Hg3ZnSe2TeS [Pm], +1% biaxial strain in the (001) plane by AM05 -> strain energy 1.405 meV/atom, average in-plane stress (σxx + σyy)/2 (tensile > 0) 0.782 GPa
KSbO2 [R-3m] by DFT (PBEsol) -> ΔHf -1.23 eV per atom
rhombohedral In2 N1 Sb1 [R-3m] by DFT (PBEsol) -> calculated E_gap 0.00 eV
orthorhombic Ge1 O8 Si2 Sn1 [Pmmm] by DFT (PBEsol) -> ΔHf -2.14 eV per atom
cubic Mg1 Ni2 Sn1 [Fm-3m] by r2SCAN meta-GGA -> N(E) within ~0.2 eV of EF 0.502 states/eV per atom, mean Fermi velocity ⟨vF⟩ 6.516 10⁵ m/s
rhombohedral Al7 As2 P3 Sb2 [R3m] by SevenNet-0 (machine-learned potential) -> ΔHf -0.43 eV per atom
TiPt2NiSi4 [Pm], +2% biaxial strain in the (010) plane, other dimensions held by DFT (PBEsol) -> mean nearest-neighbour distance 2.421 angstrom, shortest center-to-vertex distance in the Ni coordination polyhedron 2.370 angstrom, distance from nickel to the furthest atom in its first coordination sphere 2.508 angstrom
HfZrGe2O8 [I-4] by DFT (PBE) -> wavenumber of the lowest-lying optical phonon at the Brillouin zone centre (negative if imaginary) 144.7 1/cm, mean high-frequency relative permittivity 4.817, n∞ (orientational average) 2.195, birefringence n∥ − n⊥ relative to the optic axis -0.071
orthorhombic ordered CdSe0.5Te0.5 [Pmc21] by SevenNet-0 (machine-learned potential) -> ΔHf -0.55 eV per atom
orthorhombic Mn1 Nb2 Si6 [C222] by DFT (PBE) -> distance from niobium to the furthest atom in its first coordination sphere 2.720 angstrom
NiAs-type CrAs by rSCAN -> N(E) within ~0.2 eV of EF 0.495 states/eV per atom, mean Fermi velocity ⟨vF⟩ 4.879 10⁵ m/s, spin polarisation in the vicinity of the Fermi level 42.26 %, highest spin moment of any atom 2.927 Bohr magnetons [measured: CrAs (MnP type, Pnma): ordered moment = 1.7 μB (for Cr, double helical order)]
rhombohedral As3 Ga2 In2 Sb1 [R3m] by SevenNet-l3i5 (machine-learned potential) (remark: without LO-TO splitting) -> highest phonon wavenumber at q = 0 (without LO–TO splitting) 222 1/cm
hexagonal S1 Se1 W1 [P-6m2], P-6m2-type order, 5% pairs of dissimilar atoms by PBE+D3(BJ) -> ρ_calc 8.771 g/cm³, mean nearest-neighbour distance 2.462 angstrom, cell length a 3.215 angstrom, c 24.95 angstrom
monoclinic As1 Ni1 Se3 [C2/m], ε_biax = -3.6% in the (001) plane by rev-vdW-DF2 -> cell length a 6.330 angstrom, unit-cell parameter b 10.67 angstrom, c 6.451 angstrom, ρ_calc 5.969 g/cm³, mean nearest-neighbour distance 2.427 angstrom, shortest center-to-vertex distance in the As coordination polyhedron 2.522 angstrom
orthorhombic Co5 Fe1 Mn1 Pt1 [Pmmm] by DFT-LDA -> N(E) within ~0.2 eV of EF 1.779 states/eV per atom, spin polarisation in the vicinity of the Fermi level 18.14 %, highest spin moment of any atom 2.373 Bohr magnetons
rhombohedral ordered Ge0.5Sn0.5N [R-3m], under 7.5 GPa by MACE-MPA-0 (machine-learned potential) -> average volume per atom 12.9 A^3/atom